Simulation summary

a dielectric-dependent hybrid with spin–orbit coupling predicts that NaTaO3/PbSnO3 on GdScO3(001) has an E$_v$(NaTaO$_3$) - E$_v$(PbSnO$_3$) of -0.661 eV, a theoretical E$_g$(NaTaO$_3$) of 4.162 eV and a theoretical E$_g$(PbSnO$_3$) of 3.220 eV.

a dielectric-dependent hybrid with spin–orbit coupling gives the junction between BaSnO$_3$ and LaSc$_x$Lu$_{1-x}$O$_3$ (x = 0.5), pseudomorphic on LaSc$_{0.5}$Lu$_{0.5}$O$_3$(001) an E$_v$(BaSnO$_3$) - E$_v$(LaSc$_{0.5}$Lu$_{0.5}$O$_3$) of -0.728 eV, a theoretical E$_g$(BaSnO$_3$) of 3.098 eV and a theoretical E$_g$(LaSc$_{0.5}$Lu$_{0.5}$O$_3$) of 6.315 eV.

a dielectric-dependent hybrid with spin–orbit coupling predicts that the junction between Ba$_{0.5}$Pb$_{0.5}$Ti$_{0.5}$Ge$_{0.5}$O$_3$ and BaSn$_x$Ge$_{1-x}$O$_3$ (x = 0.5), pseudomorphic on BaSn$_{0.5}$Ge$_{0.5}$O$_3$(001) has an E$_v$(Ba$_{0.5}$Pb$_{0.5}$Ti$_{0.5}$Ge$_{0.5}$O$_3$) - E$_v$(BaSn$_{0.5}$Ge$_{0.5}$O$_3$) of 0.789 eV, a theoretical E$_g$(Ba$_{0.5}$Pb$_{0.5}$Ti$_{0.5}$Ge$_{0.5}$O$_3$) of 3.444 eV and a theoretical E$_g$(BaSn$_{0.5}$Ge$_{0.5}$O$_3$) of 2.042 eV.

HSE06 with spin–orbit coupling gives the junction between Al$_x$Ga$_{1-x}$N (x = 0.4375) and Al$_x$Ga$_{1-x}$N (x = 0.125), pseudomorphic on GaN(0001) (remark: this method failed a lab check: barrier for holes) an E$_v$(Al$_{0.4375}$Ga$_{0.5625}$N) - E$_v$(Al$_{0.125}$Ga$_{0.875}$N) of -0.172 eV.

a dielectric-dependent hybrid with spin–orbit coupling gives β-Al0.75In0.25GaO3/β-Al0.5Ga1.5O3 on β-Al0.75Ga1.25O3(001) (remark: this method failed a lab check: barrier for holes) an E$_v$(β-Al$_{0.75}$In$_{0.25}$GaO$_3$) - E$_v$(β-Al$_{0.5}$Ga$_{1.5}$O$_3$) of -0.016 eV.

a dielectric-dependent hybrid with spin–orbit coupling gives β-Al1.5Ga0.5O3/β-Al0.25In0.25Ga1.5O3 on β-Al0.5Ga1.5O3(010) (remark: this method failed a lab check: barrier for holes) an E$_v$(β-Al$_{1.5}$Ga$_{0.5}$O$_3$) - E$_v$(β-Al$_{0.25}$In$_{0.25}$Ga$_{1.5}$O$_3$) of -0.161 eV.

a dielectric-dependent hybrid with spin–orbit coupling gives the junction between Ca$_x$Pb$_{1-x}$HfO$_3$ (x = 0.5) and Sr$_x$Pb$_{1-x}$SnO$_3$ (x = 0.5), pseudomorphic on Ca$_{0.5}$Pb$_{0.5}$HfO$_3$(001) an E$_v$(Ca$_{0.5}$Pb$_{0.5}$HfO$_3$) - E$_v$(Sr$_{0.5}$Pb$_{0.5}$SnO$_3$) of 0.569 eV, a theoretical E$_g$(Ca$_{0.5}$Pb$_{0.5}$HfO$_3$) of 4.387 eV and a theoretical E$_g$(Sr$_{0.5}$Pb$_{0.5}$SnO$_3$) of 3.316 eV.

HSE06 with spin–orbit coupling predicts that the junction between GaAs and In$_{0.1875}$Ga$_{0.8125}$As$_{0.3125}$P$_{0.375}$Sb$_{0.3125}$, pseudomorphic on GaAs(001) has an E$_v$(GaAs) - E$_v$(In$_{0.1875}$Ga$_{0.8125}$As$_{0.3125}$P$_{0.375}$Sb$_{0.3125}$) of -0.333 eV and a theoretical E$_g$(GaAs) of 1.304 eV.

HSE06 with spin–orbit coupling gives the junction between Hg$_x$Mg$_{1-x}$S (x = 0.3125) and GaAs, pseudomorphic on GaAs(110) an E$_v$(Hg$_{0.3125}$Mg$_{0.6875}$S) - E$_v$(GaAs) of -1.594 eV, a theoretical E$_g$(Hg$_{0.3125}$Mg$_{0.6875}$S) of 2.590 eV and a theoretical E$_g$(GaAs) of 1.304 eV.

a dielectric-dependent hybrid with spin–orbit coupling predicts that the junction between La$_{0.5}$Y$_{0.5}$Sc$_{0.75}$In$_{0.25}$O$_3$ and PbTi$_x$Ge$_{1-x}$O$_3$ (x = 0.5), pseudomorphic on SrTiO$_3$(001) has an E$_v$(La$_{0.5}$Y$_{0.5}$Sc$_{0.75}$In$_{0.25}$O$_3$) - E$_v$(PbTi$_{0.5}$Ge$_{0.5}$O$_3$) of -0.770 eV, a theoretical E$_g$(La$_{0.5}$Y$_{0.5}$Sc$_{0.75}$In$_{0.25}$O$_3$) of 6.597 eV and a theoretical E$_g$(PbTi$_{0.5}$Ge$_{0.5}$O$_3$) of 3.288 eV.

a dielectric-dependent hybrid with spin–orbit coupling gives the junction between PbZrO$_3$ and SrHfO$_3$, pseudomorphic on SrHfO$_3$(001) an E$_v$(PbZrO$_3$) - E$_v$(SrHfO$_3$) of 1.359 eV, a theoretical E$_g$(PbZrO$_3$) of 3.520 eV and a theoretical E$_g$(SrHfO$_3$) of 6.437 eV.

a dielectric-dependent hybrid with spin–orbit coupling predicts that the junction between Ba$_{0.5}$Pb$_{0.5}$Sn$_{0.75}$Ti$_{0.25}$O$_3$ and BiScO$_3$, pseudomorphic on SrSnO$_3$(001) has an E$_v$(Ba$_{0.5}$Pb$_{0.5}$Sn$_{0.75}$Ti$_{0.25}$O$_3$) - E$_v$(BiScO$_3$) of -0.506 eV, a theoretical E$_g$(Ba$_{0.5}$Pb$_{0.5}$Sn$_{0.75}$Ti$_{0.25}$O$_3$) of 3.956 eV and a theoretical E$_g$(BiScO$_3$) of 3.468 eV.